- CuMg2Ge [F-43m, no. 216]: PET-OMat-S (machine-learned potential) lowest optical phonon at the zone centre (negative if imaginary) 47.24 cm⁻¹
- WSSe [P-3m1, no. 164], uniaxial strain ε = +1.5% along [11-20]: optB88-vdW lowest optical phonon at the zone centre (negative if imaginary) 23.35 cm⁻¹
- Sc2YLuO6 [P4/mmm, no. 123]: SevenNet-0 (machine-learned potential) lowest optical phonon at the zone centre (negative if imaginary) -340.6 cm⁻¹
- Ga2AlAs3 [P3m1], +1.6% biaxial strain in the (0001) plane: PET-OMAD-S+D3(BJ) (machine-learned potential) lowest optical phonon at the zone centre (negative if imaginary) 52.05 cm⁻¹
- zinc-blende GeC [F-43m], +1.2% uniaxial strain along [111]: PET-OMAD-S (machine-learned potential) lowest optical phonon at the zone centre (negative if imaginary) 640.9 cm⁻¹
- ZrWO5 [I4mm]: PET-OMat-S (machine-learned potential) lowest optical phonon at the zone centre (negative if imaginary) -167.2 cm⁻¹
- AuAgO [P4/mmm, no. 123]: DFT (PBE) lowest optical phonon at the zone centre (negative if imaginary) -29.67 cm⁻¹
- InAlNSb [P3m1], -2% uniaxial strain along [0001]: DFT (PBE) lowest optical phonon at the zone centre (negative if imaginary) 58.66 cm⁻¹
- Cu2HgCl4 [I-42m]: DFT (PBEsol) lowest optical phonon at the zone centre (negative if imaginary) 30.02 cm⁻¹
- PdK2As2 [Cmcm, no. 63]: DFT (r2SCAN) lowest optical phonon at the zone centre (negative if imaginary) 44.43 cm⁻¹
- Ni6CoMn [P4/mmm, no. 123]: MACE-MPA-0 (machine-learned potential) lowest optical phonon at the zone centre (negative if imaginary) 143.4 cm⁻¹
- PaOBr3 [C2/m, no. 12]: CHGNet 0.3.0+D3(BJ) (machine-learned potential) lowest optical phonon at the zone centre (negative if imaginary) 16.94 cm⁻¹